[DFT (r2SCAN)] ordered Mg₀.₇₅Zn₀.₂₅S (space group P3m1, no. 156), (112̄1) surface: surface energy = 0.8 J/m²
[DFT (r2SCAN)] GdZnIn (space group P6₃/mmc, no. 194), (101̄3) surface: surface energy = 1.1 J/m²